First-principles data

We ran ωB97M-V without VV10//ωB97X-D3(BJ) on gaseous BaCl2 (name: barium dichloride) (remark: not checked against measurements) and found that its mean static electronic polarizability volume α′ is 9.88 Å^3.
We ran ωB97M-V without VV10//ωB97X-D3(BJ) on gaseous SnMe(NH2) (name: amido(methyl)tin) (remark: not checked against measurements) and found that its mean static electronic polarizability volume α′ is 10.4 Å^3.
When gaseous HfBr2 (name: hafnium dibromide) is calculated with ωB97M-V without VV10//ωB97X-D3(BJ) (remark: not checked against measurements; spin-contaminated), the mean static electronic polarizability volume α′ is 14.6 Å^3.
We ran ωB97M-V without VV10//ωB97X-D3(BJ) on gaseous Rh(C2H4)(CO) (name: carbonyl(ethylene)rhodium) (remark: not checked against measurements) and found that its mean static electronic polarizability volume α′ is 11.7 Å^3.
We ran ωB97M-V without VV10//ωB97X-D3(BJ) on gaseous PdBr2 (name: palladium dibromide) (remark: not checked against measurements) and found that its mean static electronic polarizability volume α′ is 11.8 Å^3.
We ran ωB97M-V without VV10//ωB97X-D3(BJ) on gaseous InH2(OSiMe3) (name: dihydrido(trimethylsiloxo)indium) (remark: not checked against measurements) and found that its mean static electronic polarizability volume α′ is 15.1 Å^3.
When gaseous SiMeI (name: iodo(methyl)silicon) is calculated with ωB97M-V without VV10//ωB97X-D3(BJ) (remark: not checked against measurements), the mean static electronic polarizability volume α′ is 12.2 Å^3.
When gaseous Hf(SiH3)4 (name: tetrakis(silyl)hafnium) is calculated with ωB97M-V without VV10//ωB97X-D3(BJ) (remark: not checked against measurements), the mean static electronic polarizability volume α′ is 26.8 Å^3.